DFT results

Crystal  System  Functional  Remark  Quadrupole coupling C_Q of ⁷¹Ga [MHz]
amorphous In-Ga-O with In:Ga = 1:2  Ga atom (bonded to 4 O at 1.81 to 1.87 Å), defect-free, quenched sample 4  LAK on r2SCAN geometries  such values missed their lab check; a learned potential made the glass  18.8